Calculated properties

Calculations on Ti2PtAgAl2 (P-6m2) with HSE06 yield a calculated energy gap of 0.00 eV. Calculations on Mg2CdHgTe2Se2 (P1) with HSE06 yield a calculated energy gap of 1.86 eV. With MS0, we obtain for a (10-10) film of MgPdGa (about 8 Å thick (on the ordered crystal's own axes), with Y for the outermost Ga) a calculated energy gap of 0.00 eV. Calculations on the (001) surface of Sr2VN3 (C2/c) (6.1 Å film) with HSE06 yield a calculated energy gap of 2.66 eV. Calculations on Ca3Bi3As2PSe3 (Cm) with GLLB-SC yield a calculated energy gap of 1.81 eV. With HSE03, we obtain for the (001) surface of NiAuSn2 (Pmmn) (9.0 Å film) a calculated energy gap of 0.00 eV. Calculations on Pt2CuGa (P4/mmm) with SCAN yield a calculated energy gap of 0.00 eV. Calculations on a (010) film of PtAg3 (about 8 Å thick ({110} on the underlying cubic axes), with Cd for the outermost Ag) with HISS yield a calculated energy gap of 0.00 eV. With HSE06, we obtain for a (001) film of Mg5TiIr6 (about 13 Å thick ({110} on the underlying cubic axes), with Zn for the outermost Mg) a calculated energy gap of 0.00 eV. Calculations on Co3AgPd2Sb6 (R-3) with HSE06 yield a calculated energy gap of 0.00 eV. Calculations on a (010) slab of Cu2SiSe3 (Cc) (5.8 Å film) with PBEsol yield a calculated energy gap of 0.00 eV. Calculations on a (11-20) slab of Cr2AlC (R-3m) (5.6 Å film) with HSE06 yield a calculated energy gap of 0.00 eV. Experimentally, bulk Cr2AlC (MAX phase) has a band gap of 0 eV (metallic, no gap). With AM05, we obtain for Cs3K2LiBi2 (R-3m) a calculated energy gap of 0.47 eV. With HSE06, we obtain for a (101) slab of MgHf4In5 (P4/mmm) (6.1 Å film) a calculated energy gap of 0.00 eV. With PBEsol+DMFT, we obtain for a (010) film of Mn2Ir (about 7 Å thick, with Pt for the outermost Ir) a calculated energy gap of 0.00 eV. Calculations on TiInAl2N4 (Pm) with PBEsol+DMFT yield a calculated energy gap of 0.00 eV. With PBEsol, we obtain for a (010) slab of PtCu2Al (C2/m) (8.3 Å film) a calculated energy gap of 0.00 eV. Calculations on a (311) film of PtAl2 (about 7 Å thick) with HSE06 yield a calculated energy gap of 0.00 eV. Calculations on AgCuHgSiS4 (I-4) with HSEsol yield a calculated energy gap of 1.40 eV. Calculations on a (001) slab of CaIrP (P213) (9.2 Å film) with HSE12s yield a calculated energy gap of 0.00 eV. Calculations on hcp Sn with HSE03+SOC yield a calculated energy gap of 0.00 eV. Experimentally, Sn (α (gray tin), Fd-3m) has a band gap of 0.0 eV (zero-gap). Calculations on the (001) surface of La2Sb (Pnma) (5.2 Å film) with HSE06 yield a calculated energy gap of 0.00 eV. Experiment gives bulk La2Sb (I4/mmm) a band gap of 0 eV (a metal, no gap). Calculations on Cd3AlGa2As3Se3 (Cm) with HSE06 yield a calculated energy gap of 1.36 eV. Calculations on Co3In2O8 (C2/m) with HSE12 (remark: doubtful) yield a calculated energy gap of 1.13 eV.